## Sr2IrPtAl4 (#38)
r²SCAN results
permittivity at 633 nm (ε1): -5.9
permittivity at 633 nm (ε2): 8.7

## ZrPd5Pt2 (#55)
r²SCAN results
permittivity at 633 nm (ε1): -10
permittivity at 633 nm (ε2): 28

## Sc3AuZn2 (#123)
r²SCAN results
permittivity at 633 nm (ε1): -0.10
permittivity at 633 nm (ε2): 14

## Pd5SnP (#123)
r²SCAN results
permittivity at 633 nm (ε1): -3.0
permittivity at 633 nm (ε2): 26

## Ba3Ag2Sn4 (#12)
r²SCAN results
permittivity at 633 nm (ε1): 3.6
permittivity at 633 nm (ε2): 14

## ScTiCu4Zn2 (#123)
r²SCAN results
permittivity at 633 nm (ε1): -2.2
permittivity at 633 nm (ε2): 11

## MnVS4 (#12)
r2SCAN+rVV10 results
permittivity at 633 nm (ε1): 7.6
permittivity at 633 nm (ε2): 12

## ScSb (Pm-3m)
r²SCAN results
permittivity at 633 nm (ε1): 5.2
permittivity at 633 nm (ε2): 17

## CuMo6Se6 (C2/m)
r2SCAN+rVV10 results
permittivity at 633 nm (ε1): 18
permittivity at 633 nm (ε2): 8.8

## Fe6CoNi (#166)
r²SCAN results
permittivity at 633 nm (ε1): -2.9
permittivity at 633 nm (ε2): 21

## Sc3PdPt2Ga3 (#189)
r²SCAN results
permittivity at 633 nm (ε1): 8.2
permittivity at 633 nm (ε2): 24

## Mg8PdIn2 (#139)
r²SCAN results
permittivity at 633 nm (ε1): -27
permittivity at 633 nm (ε2): 29

## Y3MgN (#47)
r²SCAN results
permittivity at 633 nm (ε1): -0.99
permittivity at 633 nm (ε2): 18

## La2Ni4InP3 (#115)
r²SCAN results
permittivity at 633 nm (ε1): 5.3
permittivity at 633 nm (ε2): 15

## ZrAu2Zn2 (Cmcm)
r²SCAN results
permittivity at 633 nm (ε1): 0.74
permittivity at 633 nm (ε2): 20

## Hf2Ti3C4 (#12)
r²SCAN results
permittivity at 633 nm (ε1): 4.8
permittivity at 633 nm (ε2): 16